Computed values

Cs2Se3 (space group Cmc2_1)
functional: optB86b-vdW
total magnetic moment per atom: 0.00 μ_B/atom

BaGa4O7 (space group Pnma)
functional: DFT (r2SCAN)
total magnetic moment per atom: 0.00 μ_B/atom

In2TiO5 (space group Pnma)
functional: DFT (r2SCAN)
total magnetic moment per atom: 0.00 μ_B/atom

Na2CoGeO4 (space group Pc)
functional: r2SCAN+U
remark: the magnetic order is undecided
total magnetic moment per atom: 0.38 μ_B/atom

ordered Mg0.8Zn0.2Se (space group Cmc2_1)
functional: r2SCAN+rVV10
total magnetic moment per atom: 0.00 μ_B/atom

TiTa5C6 (space group C2/m)
functional: DFT (r2SCAN)
total magnetic moment per atom: 0.00 μ_B/atom

Pb2TeBr2 (space group Pnma)
functional: HSEsol
total magnetic moment per atom: 0.00 μ_B/atom

GdAgSn (space group P6_3mc)
functional: DFT (r2SCAN)
total magnetic moment per atom: 0.00 μ_B/atom

VSbO5 (space group C2/c)
functional: r2SCAN+rVV10
total magnetic moment per atom: 0.00 μ_B/atom

Mg2W3O8 (space group P6_3mc)
functional: r2SCAN+U
total magnetic moment per atom: 0.00 μ_B/atom

Ti2PtGa (space group I4/mmm)
functional: DFT (r2SCAN)
total magnetic moment per atom: 0.00 μ_B/atom

SnSi2Te6 (space group C2/c)
functional: r2SCAN+rVV10
total magnetic moment per atom: 0.00 μ_B/atom

SrSi2 (space group P-3m1)
functional: DFT (r2SCAN)
total magnetic moment per atom: 0.00 μ_B/atom

InGaSeS2 (space group Cmc2_1)
functional: hybrid DFT (HSE06)
total magnetic moment per atom: 0.00 μ_B/atom

CuCd2AlS4 (space group I-4)
functional: DFT (r2SCAN)
total magnetic moment per atom: 0.00 μ_B/atom

MgPt2Ge (space group Cmcm)
functional: r2SCAN+rVV10
total magnetic moment per atom: 0.00 μ_B/atom